First-principles data

Q: What does DFT (r2SCAN) give for K2SrBr4 (I-42d)?
A: The formation energy is -2.16 eV per atom.

Q: What does DFT (r2SCAN) give for Er5Pt3 (I4/mcm, #140) (remark: 4f moments left out)?
A: The magnetic moment is 0.18 μB per atom.

Task: estimate the BEEF-vdW result for RhPdSb2 (P21/m, #11).
Answer: magnetic moment 0.00 μB per atom

Q: What does DFT (r2SCAN) give for Si: the Si(001) surface with 2 Ge and 3 H added, structure 9bc0ac?
A: The energy from the start is -0.87 eV.

Task: estimate the Tsu-Esaki tunnelling with the PBEsol/HSE06 barrier and PBEsol band mass result for TaC on 2.75 nm HfO2 and 0.5 nm SiO2, oxygen plane with 3 N, contact plane with 1 Nb and 3 Ru.
Answer: log10 of the gate leakage -7.60 A/cm²

Q: What does DFT (r2SCAN) give for KIrB (P63/mmc)?
A: The volume is 19.1 Å³ per atom.

Task: estimate the hybrid DFT (HSE06) result for ThNI (P4/nmm, #129).
Answer: calculated least direct gap 3.76 eV

Q: What does DFT (r2SCAN) give for LaPt2Sn2 (P4/nmm, #129)?
A: The volume is 22.8 Å³ per atom.

Q: What does DFT (r2SCAN) give for AlN: AlN with 2 C and 1 H added, structure 8a3ea8?
A: The energy from the start is -0.47 eV.

Q: What does DD-r2SCANH with spin-orbit coupling give for Hf(HPO3)2 (P21/c, #14)?
A: The excess of the least direct gap over the band gap by DD-r2SCANH is 0.00 eV.

Task: estimate the VASP (PBEsol) result for the Σ7(21-30) GB in Ti with two segregated Ni solutes.
Answer: boundary energy -0.285 J/m², segregation energy -0.914 eV per solute and boundary expansion 0.629 Å

Q: What does DFT (PBE) give for the (010) KBaPt surface (Cmcm, #63)?
A: The work function is 2.54 eV.

Q: What does DFT (r2SCAN) give for CsLiLu2O4 (P63mc)?
A: The density is 7.62 g/cm³, the energy above competing phases is 53 meV/atom and the cohesive energy is 5.76 eV/atom.

Q: What does VASP (PBE) give for a doped AlGaSb2 layer (d = 1.15 µm, N = 1·10¹⁵ cm⁻³)?
A: The breakdown voltage is 21.3 V, the log10 of the tunnelling current at breakdown is -1.55 A/cm², the electrons' drift velocity at breakdown is 0.462 10⁷ cm/s and the field at which holes ionise 10⁴ times per cm is 0.176 MV/cm.

Task: estimate the DFT (r2SCAN) result for V_N (q = 0) in α-NaFeO2-type SrHfN2 (under nitrogen-rich conditions).
Answer: formation energy 2.61 eV

Q: What does band alignment (HSE06, as a correction to r2SCAN+rVV10) give for the (001) SrCd2Br6 surface (C2/m, #12)?
A: The limiting barrier from CdTe by HSE06 is 0.27 eV, the barrier for electrons from CdTe by HSE06 at the most stable face is 0.27 eV and the barrier for holes from CdTe by HSE06 at the most stable face is 2.27 eV.

Task: estimate the r2SCAN with broken-symmetry determinants result for the neutral charge state of OV in 3C-SiC.
Answer: zero-spin state above the triplet 0.19 eV

Task: estimate the DFT code (r2SCAN) result for SnS, doped with 10^18.56 cm⁻³ K, grown at 300 °C with anion share 1 (remark: an upper limit).
Answer: log10 of the compensating charge per cm³ 12

Task: estimate the HSE06+D3 result for ThBeAsN (P4/nmm, #129).
Answer: volume 16.4 Å³ per atom

Task: estimate the r2SCAN+rVV10, against HSE06's band edges result for H_i in NbVO5 (P21/c, #14).
Answer: interstitial hydrogen's donor level below the conduction-band bottom 0.06 eV and defect's deepest level, from the nearer band edge 0.06 eV

Task: estimate the r2SCAN+D4 result for GeO (Pca21, #29).
Answer: density 4.62 g/cm³ and energy above competing phases 156 meV/atom

Task: estimate the DFT (PBE) result for the (001) BaYBi surface (I4/mmm, #139).
Answer: surface energy 0.22 J/m²

Task: estimate the DFT (r2SCAN) result for TaTc2As (Fm-3m, #225).
Answer: density 12.59 g/cm³, cohesive energy 6.06 eV/atom and states at Fermi level 0.208 per eV per atom

Q: What does golden-rule ionisation rates on PBE orbitals with energies matched to HSE06 give for a 0.7 µm thick Al3InP4 layer with a doping concentration of 3 × 10¹⁶ cm⁻³?
A: The electrons' ionisation threshold is 3.80 eV.

Task: estimate the r2SCAN+rVV10 result for YOBr (Pmmn).
Answer: formation energy -3.18 eV per atom

Q: What does VASP (PBEsol with hybrid band edges) give for GaAs–GaP alloy (10% GaP) doped with Be to 10^18.3 cm⁻³ and grown at 800 °C at anion share 0.4?
A: The log10 of the holes per cm³ is 18.29, the log10 of the solubility per cm³ is 19.84 and the supersaturation is -0.641 eV.

Task: estimate the hybrid DFT (HSE06) result for LiSb3O8 (Cmmm, #65).
Answer: calculated band gap 2.78 eV

Q: What does DFT (PBE) give for Pt2AuCd (R-3m, #166)?
A: The formation energy is -0.09 eV per atom.

Task: estimate the DFT (r2SCAN) result for H_i in ThOsSi3 (I4mm, #107).
Answer: binding energy of one added H atom -0.60 eV, volume that one added H atom takes up 2.3 Å³ and change of the cell's net moment with one H atom added 0.00 μB

Q: What does DFT (r2SCAN) give for the (101) HfZr2 surface (C2/m, #12)?
A: The work function is 3.78 eV.

Task: estimate the r2SCAN+rVV10 result for Ba2Pd (Fm-3m).
Answer: calculated band gap 0.00 eV

Q: What does band alignment in G0W0 (on r2SCAN's bands) give for the (100) NbO2Br surface (Pnma, #62)?
A: The ionisation energy by G0W0 at the most stable face is 8.61 eV and the electron affinity by G0W0 is 5.17 eV.